Simulation summary

tungsten disulfide in P6_3/mmc, +1% isotropic strain within the (0001) plane | vdW-DF-cx | energy relative to the unstrained cell 3.215 meV/atom | mean in-plane stress, positive in tension 2.848 GPa
MoNbS4, atomically thin sheet, uniaxial strain of +3% in the sheet plane, transverse to the shortest primitive vector | PET-OMAD-S (machine-learned potential) | energy relative to the unstrained cell 6.772 meV/atom | uniaxial stress, positive in tension 2.384 N/m
ordered SrHf0.5Ti0.5O3 in P4/m, +1.5% isotropic strain within the (001) plane | MACE-MPA-0 (machine-learned potential) | energy relative to the unstrained cell 5.266 meV/atom | mean in-plane stress, positive in tension 4.200 GPa
ordered MoSe1.25Te0.75 in Pm, -1.5% isotropic strain within the (001) plane | r2SCAN+D3(BJ)-ATM | energy relative to the unstrained cell 6.219 meV/atom | mean in-plane stress, positive in tension -2.977 GPa
hexagonal GeMnNi, -2% isotropic strain within the (0001) plane | SevenNet-l3i5 (machine-learned potential) | energy relative to the unstrained cell 12.16 meV/atom | mean in-plane stress, positive in tension -8.133 GPa
ScGa2AlN4 in P-42m, -0.5% biaxial strain in the (001) plane | PET-OMAD-S (machine-learned potential) | energy relative to the unstrained cell 0.382 meV/atom | mean in-plane stress, positive in tension -1.072 GPa
FeNi in C2/m, +1.5% isotropic strain within the (001) plane | PBEsol (remark: doubtful) | energy relative to the unstrained cell 4.492 meV/atom
ordered Si0.5Ge0.5C7 in Imm2, +3% biaxial strain parallel to (001), zero out-of-plane strain | PBE (remark: doubtful) | energy relative to the unstrained cell 29.20 meV/atom
ordered TiGa0.25Al0.75 in Pmmm, +1% isotropic strain within the (010) plane | PBE (remark: doubtful) | energy relative to the unstrained cell 2.312 meV/atom
zinc-blende GaAs in F-43m, -3% uniaxial strain along [111] | revPBE | energy relative to the unstrained cell 7.896 meV/atom | uniaxial stress, positive in tension -3.482 GPa
ordered Mg0.2Zn0.8O in I-4, +1% isotropic strain within the (001) plane | MACE-MPA-0 (machine-learned potential) | energy relative to the unstrained cell 0.791 meV/atom | mean in-plane stress, positive in tension 1.003 GPa
ordered CdS0.25Se0.75 in Cm, +1% uniaxial deformation along [010] | MACE-MPA-0 (machine-learned potential) | energy relative to the unstrained cell 0.333 meV/atom | uniaxial stress, positive in tension 0.366 GPa
Ge4STe3 in Pm, +2% uniaxial strain along [001] | rev-vdW-DF2 | energy relative to the unstrained cell 2.186 meV/atom | uniaxial stress, positive in tension 1.337 GPa
GeMoSi in I4mm, +1.5% uniaxial deformation along [001] | MACE-MPA-0 (machine-learned potential) | energy relative to the unstrained cell 3.407 meV/atom | uniaxial stress, positive in tension 4.963 GPa
ordered Sn0.5Ge0.5Si2N4 in Pm, -2.4% uniaxial deformation along [100] | PET-OMAD-S (machine-learned potential) | energy relative to the unstrained cell 3.657 meV/atom | uniaxial stress, positive in tension -4.079 GPa
Pt3CoSi4 in P21/m, +2% biaxial strain in the (010) plane | PET-OMAD-S (machine-learned potential) | energy relative to the unstrained cell 6.590 meV/atom | mean in-plane stress, positive in tension 3.720 GPa
bismuth tellurochloride in P6_3mc, -1% isotropic strain within the (0001) plane | LDA | energy relative to the unstrained cell 1.310 meV/atom | mean in-plane stress, positive in tension -0.563 GPa
B2La in P6/mmm, +3% isotropic strain within the (11-20) plane | optB88-vdW (remark: doubtful) | energy relative to the unstrained cell 1.341 meV/atom
CuO2Sn, atomically thin sheet, biaxially strained in plane by +1.6% | PET-OMAD-S (machine-learned potential) | energy relative to the unstrained cell 5.827 meV/atom | mean in-plane stress, positive in tension 1.573 N/m
Ti2TaNi2PdGe3 in Amm2, -1.5% biaxial strain in the (001) plane | vdW-DF | energy relative to the unstrained cell 5.300 meV/atom | mean in-plane stress, positive in tension -3.763 GPa
CoMn2Ni in Pmmm, -1.5% biaxial strain parallel to (001), zero out-of-plane strain | PBEsol (remark: doubtful) | energy relative to the unstrained cell 8.242 meV/atom
ordered Hf0.5Ti0.5N in P4/mmm, +3% isotropic strain within the (001) plane | PBEsol (remark: doubtful) | energy relative to the unstrained cell 34.30 meV/atom
Al5C3N in P63/mmc, -2% uniaxial strain along [0001] | PET-MAD-S 1.6 (machine-learned potential) | energy relative to the unstrained cell 4.550 meV/atom | uniaxial stress, positive in tension -6.540 GPa
AlInO3 in R3c, -2% isotropic strain within the (0001) plane | LDA | energy relative to the unstrained cell 12.47 meV/atom | mean in-plane stress, positive in tension -10.34 GPa
Ba2O9SrTi3 in P4/mmm, +0.5% uniaxial deformation along [001] | rigid-ion Morse (force field) | energy relative to the unstrained cell 0.133 meV/atom | uniaxial stress, positive in tension 0.690 GPa
Ge2HfN8Si3 in C2, -2% isotropic strain within the (001) plane | r2SCAN | energy relative to the unstrained cell 12.14 meV/atom | mean in-plane stress, positive in tension -8.833 GPa
ordered MoS0.25Se1.75 in P3m1, -1.5% biaxial strain parallel to (0001), zero out-of-plane strain | PET-OMat-S+D3(BJ) (machine-learned potential) | energy relative to the unstrained cell 6.268 meV/atom | mean in-plane stress, positive in tension -3.555 GPa
ordered ZrS0.5Se0.5Te in P3m1, -1% uniaxial deformation along [1-100] | PBE+D3(BJ) | energy relative to the unstrained cell 0.630 meV/atom | uniaxial stress, positive in tension -0.676 GPa
CuMnRbS2 in I-4m2, +1% biaxial strain parallel to (100), zero out-of-plane strain | SevenNet-l3i5 (machine-learned potential) | energy relative to the unstrained cell 0.978 meV/atom | mean in-plane stress, positive in tension 0.692 GPa
double perovskite La2MgO6Zr, +1.5% uniaxial deformation along [100] | PBEsol | energy relative to the unstrained cell 1.718 meV/atom | uniaxial stress, positive in tension 3.002 GPa
ilmenite-type ZnTiO3 in R-3, +2.4% uniaxial strain along [11-20], other dimensions held | rigid-ion Morse (force field) | energy relative to the unstrained cell 5.846 meV/atom | uniaxial stress, positive in tension 7.341 GPa
ordered Ge1.5Si1.5N4 in P-6, +2% isotropic strain within the (0001) plane | PET-OMAD-S (machine-learned potential) | energy relative to the unstrained cell 12.56 meV/atom | mean in-plane stress, positive in tension 8.674 GPa